Simulation summary

SnGaTi4 (P-6m2), +0.5% biaxial strain in the (0001) plane by AM05 -> theoretical band gap 0.00 eV
SnHf2O (Fdd2), at 2 GPa by vdW-DF2 -> density of states within about 0.2 eV of the Fermi level 0.288 states/eV per atom
alpha-vanadium pentoxide, +4.5% shear strain between [001] and [010] by MS-PBEl -> hole mass (harmonic mean over directions) 2.610 m_e
lead orthogermanate (Pb2GeO4) (Pnma) by DFT-LDA -> theoretical smallest direct gap 2.753 eV
Sn4HfZr3S12 (Pm) by DFT-LDA -> theoretical band gap 0.94 eV
Na2Nb2Se3Te (P3m1) by DFT (r2SCAN) (remark: without LO-TO splitting) -> top optical phonon 301 cm⁻¹
BaCu2P2 (I4/mmm), +3.6% biaxial strain in the (100) plane by DFT (PBEsol) -> density of states within about 0.2 eV of the Fermi level 0.496 states/eV per atom, energy relative to the unstrained cell 21.26 meV/atom, mean in-plane stress, positive in tension 4.926 GPa
In2Ru3B2 (Cmmm) by TM -> volume 13.0 Å³ per atom